DFT results

- A15 Mo3Ir: GGA-PBEsol magnetic moment 0.00 μB/atom
- K3NbTeS3 in P1, #1: r²SCAN+rVV10 magnetic moment 0.00 μB/atom
- Zr4NbHgCdTlB8 in P31m, #157: r²SCAN magnetic moment 0.00 μB/atom
- Ni4Ga4Sn in P4/nmm: r²SCAN magnetic moment 0.00 μB/atom
- OsIrAl3 in I4mm: r²SCAN magnetic moment 0.00 μB/atom
- Zr8C7 in Fm-3m, #225: r²SCAN magnetic moment 0.00 μB/atom
- Ag15Al8B8Se32Br in P2, #3: r²SCANh magnetic moment 0.00 μB/atom
- La2EuZnO5 in I4/mcm: r²SCAN (remark: the magnetic order is undecided) magnetic moment 0.78 μB/atom